First-principles data

Q: What does DFT-PBEsol give for the tantalum niobium boride TaNb2B6 in No. 166?
A: The C33 is 469.8 GPa, the C44 is 233.1 GPa, the νH is 0.214, the polycrystalline longitudinal sound velocity is 8.257 km s⁻¹, the shear sound speed (polycrystalline) is 4.981 km s⁻¹ and the θD from the mean sound velocity is 786.1 K.

Q: What does DFT-PBEsol give for the silver mercury bismuth fluoride AgHgBiF6 in No. 143?
A: The C33 is 125.4 GPa, the C44 is 19.14 GPa, the νH is 0.394, the polycrystalline longitudinal sound velocity is 3.806 km s⁻¹, the shear sound speed (polycrystalline) is 1.593 km s⁻¹ and the θD from the mean sound velocity is 225.5 K.

Q: What does DFT-PBEsol give for Hf4Al2CN in No. 164?
A: The C33 is 259.7 GPa, the C44 is 121.7 GPa, the νH is 0.210, the polycrystalline longitudinal sound velocity is 5.377 km s⁻¹, the shear sound speed (polycrystalline) is 3.258 km s⁻¹ and the θD from the mean sound velocity is 427.0 K.

Task: estimate the DFT-HSE06 result for Lu2HfN3 in P-3m1.
Answer: C33 436.2 GPa, C44 175.4 GPa, νH 0.190, polycrystalline longitudinal sound velocity 5.970 km s⁻¹, shear sound speed (polycrystalline) 3.694 km s⁻¹ and θD from the mean sound velocity 520.5 K